DFT results

Ba6 Hf1 O8 (Fm-3m, no. 225), at 2 GPa | HSEsol | calculated band gap: 3.8 eV
BaSr5Si2O10 (Fmm2), -3.6% biaxial strain in the (001) plane | evGW@r2SCAN | calculated band gap: 6.2 eV
zirconium(IV) sulfide (P6_3mc, no. 186), -3% biaxial strain in the (0001) plane | RS-DDH | calculated band gap: 1.4 eV; vs measured: ZrS2 (P-3m1): band gap 1.68 eV (n-type)
fluorite-type nickel disilicide | HISS | calculated band gap: 0.0 eV
cubic boron nitride, +1.5% shear strain between [110] and [001] | HSE | calculated band gap: 5.9 eV; vs measured: unstrained BN (zincblende, F-43m): band gap 6.4 eV (300 K)
half-Heusler HfPtGe, +0.8% biaxial strain in the (111) plane | B3PW91 | calculated band gap: 2.0 eV
Y2BiO2 (I4/mmm), +3% uniaxial strain along [100] | HSE | calculated band gap: 0.0 eV; vs measured: unstrained Y2BiO2 (I4/mmm): band gap 0 eV (a metal, no gap)
Al2PSb (R3m), -4.5% biaxial strain in the (10-10) plane, other dimensions held | GGA-PBEsol | calculated band gap: 0.0 eV